When Fe5Ge3 (space group Im-3m) is calculated with PBEsol, the mass per unit volume is 9.166 g cm⁻³, the mean distance to the closest neighbouring atom is 2.445 Å, the a is 5.648 Å and the mean separation ⟨d⟩ between iron and its 8 closest neighbors is 2.445 Å. We ran PET-OMAD-S (machine-learned potential) on a Rb dopant on a Cs site (Rb_Cs) in tetragonal CaCs₂F₄ (space group I4/mmm) (sublattice concentration 1/10) and found that its ΔE_sub is 0.1 eV.